Computed values

compound; space group; theory; remark; formation energy per atom [eV atom⁻¹]
NbAg3; P4/nmm; MS-B86bl; doubtful: it includes the strain energy of another functional's geometry; 0.05
Cu5HF4; R-3m, No. 166; RPA@r2SCAN; -; -0.76
Ti10Zn8AlGa; I4/mmm, No. 139; PET-MAD-S 1.6 (machine-learned potential); -; -0.30
NbRhAuZn; I-4m2, No. 119; DFT (PBEsol); -; -0.25
LuScS2; P-3m1; PET-OMat-S (machine-learned potential); -; -1.87
NbNi7; Fm-3m, No. 225; DFT (PBEsol); -; -0.09
Sn3MoSe2Te6; P3m1, No. 156; r2SCAN+rVV10; -; -0.05
Ti5W; Amm2; r2SCAN meta-GGA; -; 0.07
Zn3STe2; P1, No. 1; HSE06 hybrid DFT; -; -0.50
C8H9N3O2S2; P-1, No. 2; rVV10; -; -0.20
Ti6RuTeSe; P-62m; r2SCAN+SOC; -; -0.60
InScSe2; P4/mmm, No. 123; r2SCAN meta-GGA; -; -1.10
Mg2GeO4 (magnesium orthogermanate); C2/m, No. 12; DFT-LDA; -; -2.64
CaScTl6; P4/mmm, No. 123; vdW-DF-C09; doubtful: it includes the strain energy of another functional's geometry; -0.21
Zr6VCrMn8; I4/mmm, No. 139; PET-OMat-S (machine-learned potential); -; -0.04
IrCo2NiGa4; R-3m, No. 166; GAM; -; -0.56
In5AlN4Sb2; P3m1, No. 156; HSE06 hybrid DFT; doubtful: it includes the strain energy of another functional's geometry; -0.05
Co3CuAl4; Pmmm, No. 47; r2SCAN meta-GGA; -; -0.49
SrBa4Se4S; Immm, No. 71; HSE06 hybrid DFT; -; -2.28
Cu2InAlS2TeSe; P1, No. 1; HSE06 hybrid DFT; doubtful: it includes the strain energy of another functional's geometry; -0.66
TiAuAg; I4mm, No. 107; r2SCAN meta-GGA; -; -0.24
Ta2Ir5Mn; Amm2, No. 38; vdW-DF-cx; doubtful: it includes the strain energy of another functional's geometry; -0.57
Mn2PtNi6; C2/m, No. 12; r2SCAN meta-GGA; -; -0.20
YSc2Ge4; Immm; r2SCAN+SOC; doubtful: it includes the strain energy of another functional's geometry; -0.76
Mn6SSeTe4; P3m1, No. 156; DFT (PBEsol); -; 0.03
Cr4CN; I-4m2, No. 119; RPA@r2SCAN; -; -0.18
Mg2PtAl; P63/mmc, No. 194; r2SCAN meta-GGA; -; -0.76
Ta2Sn3S3Se7; P3m1, No. 156; MS-B86bl; doubtful: it includes the strain energy of another functional's geometry; -0.43
C16H4F6P2Se2; P-1, No. 2; r2SCAN+rVV10; doubtful: the cell isn't fully relaxed; -0.30
Zn2Ni12CuAg; Cmmm, No. 65; DFT (PBEsol); -; 0.00
SrZrWO6; P312, No. 149; RPA@r2SCAN; -; -2.99
BaZrSnO5; C2/c, No. 15; r2SCAN meta-GGA; -; -2.87